First-principles data

Task: estimate the DFT-HSE06 result for a Schottky pair in BaO (rock-salt) (remark: not checked against measurements).
Answer: E_form for widely separated, fully ionized defects 2.81 eV

Q: What does DFT-r2SCAN give for the F Frenkel defect in fluorite-type BaF₂?
A: The E_form for widely separated, fully ionized defects is 1.78 eV.

Task: estimate the DFT-HSE06 result for a neutral Br vacancy in NaBr (rock-salt, charge 0, unpaired electrons: 1) (remark: this method missed its lab check).
Answer: formation energy with respect to 1/2 Br₂ in the gas phase 4.25 eV